Simulation summary

r²SCAN+rVV10 run on amorphous HfO2 with 6.7 OH per nm², after adsorbing 5.0 HCl per nm², 1.20 nm² cell (remark: a rebuilt layer, which a real surface needn't reach; from a provisional projection; one patch of a glass that a learned potential made) finished: mean ICOHP of the intact back bonds to Hf before the modification (surface O bonded to 1 H of the added atoms) = -4.55 eV, mean ICOHP of the intact back bonds to Hf after the modification (surface O bonded to 1 H of the added atoms) = -3.14 eV